{"formula": "HgBi2O4", "sg": "C2/m, No. 12", "xc": "r2SCAN meta-GGA", "volume [Å³ per atom]": 18.7}
{"formula": "La4Li4SiGe3", "sg": "C2, No. 5", "case": "on the lattice of La4Zn4SiGe3", "xc": "HSE12", "computed band gap [eV]": 0.00}
{"formula": "Ba2Al2O5", "sg": "P4/mmm, No. 123", "case": "at 20 GPa", "xc": "HSE06 hybrid DFT", "remark": "doubtful: two programs disagree under PBEsol", "computed band gap [eV]": 2.62}
{"formula": "MoRu4Cu", "sg": "I422, No. 97", "xc": "PET-OMat-S (machine-learned potential)", "remark": "without LO-TO splitting", "highest zone-center phonon frequency [cm⁻¹]": 337}
{"formula": "Sc5Pt4Ga", "sg": "P4/mmm, No. 123", "xc": "DFT (PBEsol)", "volume [Å³ per atom]": 17.5}
{"formula": "Pb3Sn2S3Te2", "sg": "R3m", "xc": "BEEF-vdW", "remark": "doubtful: it includes the strain energy of another functional's geometry", "formation energy [eV per atom]": -0.44}
{"formula": "Hf3TiBi2As2", "sg": "P3m1, No. 156", "xc": "DFT (PBEsol)", "elastic constant C33 [GPa]": 173.5, "elastic constant C44 [GPa]": 104.8, "Poisson's ratio (Hill average)": 0.279, "longitudinal speed of sound in a polycrystal [km/s]": 4.106, "transverse speed of sound in a polycrystal [km/s]": 2.273, "elastic Debye temperature [K]": 272.2}
{"formula": "Cu2NbVO6", "sg": "R3, No. 146", "xc": "WC", "mean electron effective mass [electron masses]": 1.98}